Computed values

PBEsol gives randomly distributed Mg_Al substitutional defects in cubic nickel monoaluminide [Pm-3m, cubic] (25.0 defects per 100 lattice sites, i.e. 50% of the Al sublattice) a shortest Al–Al distance of 2.84 Å, a minimum interatomic distance r_min for Al-Mg pairs of 2.85 Å, a minimum interatomic distance r_min for Al-Ni pairs of 2.38 Å, a shortest Mg–Mg distance of 2.83 Å, a minimum interatomic distance r_min for Mg-Ni pairs of 2.48 Å and a shortest Ni–Ni distance of 2.60 Å.